Formula  System  Functional  Remark  Result
amorphous 1:2:1 indium-gallium-zinc oxide  O atom (bonded to 1 In and 2 Ga at 1.82 to 2.16 Å), defect-free, melt-quenched sample 1  r²SCAN with semicore states  such values missed their lab check; a learned potential made the glass  oxygen-17 quadrupolar coupling C_Q 5.87 MHz
amorphous InGaZnO4  O atom (bonded to 1 In, 1 Ga and 1 Zn; 3.02 Å from the defect) at an O vacancy holding one H (charge +1; as H on metal; the missing O was bonded to 2 In and 2 Zn; nearest metals In at 2.0 Å, Zn at 2.2 Å, Zn at 2.2 Å, In at 2.6 Å and Zn at 3.2 Å)  DFT-r2SCAN  such values missed their lab check; a learned potential made the glass  oxygen-17 quadrupolar coupling C_Q 3.33 MHz; η_Q 0.50
amorphous In-Ga-Zn oxide (In:Ga:Zn = 5:1:6)  O atom (bonded to 1 In and 3 Zn; 3.04 Å from the defect) at an O vacancy holding one H (charge +1; as H on metal; the missing O was bonded to 1 In, 1 Ga and 2 Zn; nearest metals Ga at 1.8 Å, Zn at 2.0 Å, In at 2.1 Å, Zn at 2.7 Å and Zn at 3.0 Å)  DFT-r2SCAN  such values missed their lab check; a learned potential made the glass  oxygen-17 quadrupolar coupling C_Q 1.51 MHz; η_Q 0.28
amorphous indium zinc oxide with an atomic In:Zn ratio of 1:3  O atom (bonded to 1 In and 3 Zn; 2.46 Å from the defect) at an O vacancy holding two H (charge +2; as one H on metal and a hydroxyl; the missing O was bonded to 3 In and 1 Zn; nearest metals Zn at 2.1 Å, In at 2.1 Å, In at 2.2 Å, In at 2.7 Å and Zn at 2.8 Å)  DFT-r2SCAN  such values missed their lab check; a learned potential made the glass  oxygen-17 quadrupolar coupling C_Q 1.41 MHz; η_Q 0.82